Task: estimate the r2SCAN result for the (10-11) surface of HfZr3Ru4 (space group R-3m) (ending in half a plane of Hf over Ru).
Answer: surface energy 2.64 J/m²

Q: What does r2SCAN+U+rVV10 give for the TiOBr(001) surface (space group Pmmn, orthorhombic) (outermost layer Br, subsurface Ti)?
A: The surface energy is 0.13 J/m².

Q: What does r2SCAN+rVV10 give for the AgInGa4Te8(100) surface (space group C2, monoclinic) (outermost layer Te (out of GaTe2), subsurface GaTe (out of GaTe2) and Te)?
A: The surface energy is 0.44 J/m².

Task: estimate the r2SCAN+U result for the FeO(11-1) surface (space group C2/c, monoclinic) (outermost layer O, subsurface 2 Fe).
Answer: surface energy 1.39 J/m²

Task: estimate the r2SCAN+rVV10 result for the AgCd2InSe4(101) surface (space group I-42m, tetragonal) (outermost layer half a plane of Ag, subsurface Se).
Answer: surface energy 0.51 J/m²

Task: estimate the r2SCAN+U result for the MnSn2NbO8(100) surface (space group Cmmm, orthorhombic) (outermost layer 2 O, subsurface MnSn2NbO4).
Answer: surface energy 0.93 J/m²

Q: What does r2SCAN give for the Zr5Sn3S(0001) surface (space group P63/mcm, hexagonal) (outermost layer half a plane of Zr2S, subsurface Zr3Sn3)?
A: The surface energy is 1.51 J/m².

Task: estimate the r2SCAN result for the Pd4Ge(110) surface (space group Cmmm, orthorhombic) (outermost layer Pd, subsurface Pd and Ge).
Answer: surface energy 1.33 J/m²

Task: estimate the r2SCAN+rVV10 result for the NdSBr(10-1) surface (space group P21/c, monoclinic) (outermost layer Br, subsurface Nd).
Answer: surface energy 0.64 J/m²

Q: What does r2SCAN give for the hexagonal close-packed Ti(10-10) surface (outermost layer Ti, subsurface Ti)?
A: The surface energy is 2.24 J/m².
In the lab, Ti (P63/mmc) shows a mean surface energy of 1.7 J/m².

Task: estimate the r2SCAN result for the YbNi2B2C(112) surface (space group I4/mmm, tetragonal) (outermost layer B, subsurface YbNi2C).
Answer: surface energy 1.72 J/m²

Task: estimate the r2SCAN result for the B2 RhIn(110) surface (outermost layer RhIn, subsurface RhIn).
Answer: surface energy 1.18 J/m²

Q: What does r2SCAN give for the LaPdCu(0001) surface (space group P-6m2, hexagonal) (outermost layer half a plane of La, subsurface PdCu)?
A: The surface energy is 1.30 J/m².

Q: What does r2SCAN give for the LuCoC(103) surface (space group P42/mmc, tetragonal) (outermost layer half a plane of Co, subsurface Lu)?
A: The surface energy is 2.28 J/m².

Task: estimate the r2SCAN result for the (110) surface of Nb3P (space group P42/n) (ending in Nb over Nb and Nb).
Answer: surface energy 1.99 J/m²

Task: estimate the r2SCAN result for the Ru2Al3(101) surface (space group I4/mmm, tetragonal) (outermost layer half a plane of Al, subsurface Al and Ru).
Answer: surface energy 2.71 J/m²

Task: estimate the r2SCAN result for the MnP-type RuP(101) surface (outermost layer P, subsurface P and Ru).
Answer: surface energy 1.49 J/m²

Task: estimate the r2SCAN+rVV10 result for the (010) surface of Ba3BAsS7 (space group Pnma) (ending in half a plane of S over half a plane of S and Ba3BAsS3).
Answer: surface energy 0.46 J/m²

Task: estimate the r2SCAN result for the Ti2BN(001) surface (space group Cmcm, orthorhombic) (outermost layer Ti2BN, subsurface Ti2BN).
Answer: surface energy 2.94 J/m²

Task: estimate the r2SCAN result for the (10-11) surface of TlYbS2 (space group R-3m) (ending in half a plane of Tl over S).
Answer: surface energy 0.54 J/m²

Task: estimate the r2SCAN result for the ScCr6Ge6(100) surface (space group Amm2, orthorhombic) (outermost layer half a plane of Ge, subsurface Ge).
Answer: surface energy 1.39 J/m²

Q: What does r2SCAN give for the ZnPdPt2O6(021) surface (space group Cmmm, orthorhombic) (outermost layer 2 O, subsurface O)?
A: The surface energy is 1.43 J/m².

Q: What does r2SCAN give for the (010) surface of Sr2Si5N8 (space group Pmn21) (ending in Si over 2 N)?
A: The surface energy is 2.31 J/m².

Task: estimate the r2SCAN result for the SmTiO3Cl(010) surface (space group C2/m, monoclinic) (outermost layer SmTiO3Cl, subsurface SmTiO3Cl).
Answer: surface energy 0.79 J/m²